Computed values

We ran PET-OMat-S (machine-learned potential) on Ga7AlAs8 [#115] and found that its average volume per atom is 23.8 A^3/atom. When In2AlGaP3As [#25] is calculated with GW (G0W0 from PBE), the theoretical bandgap is 1.44 eV. We ran r2SCAN on BiTaSe4 [#88] (remark: doubtful: it includes the strain energy of another functional's geometry) and found that its total-energy difference E − E_Cmmm is -2.50 meV per atom. When CdSn3Cu2O6 [#99] is calculated with PBE+D3(BJ), the E_f is -0.91 eV/atom. We ran rev-vdW-DF2 on MgSnO3 [#148] (on the lattice of MgTiO3) and found that its theoretical direct band gap is 3.467 eV. When ZrMoP [P-62m] (+1.6% biaxial strain in the (0001) plane, other dimensions held) is calculated with optB88-vdW, the N(EF) is 0.423 states/eV per atom. We ran optB88-vdW on GaAlAsP [#6] (-4.5% uniaxial strain along [010], other dimensions held) and found that its theoretical direct band gap is 1.084 eV. We ran PBEsol on β-tridymite SiO2 (+1.6% uniaxial strain along [0001]) and found that its theoretical bandgap is 5.36 eV. Experiment gives unstrained SiO2 (amorphous, fused silica) a band gap of 9.0 eV (298 K).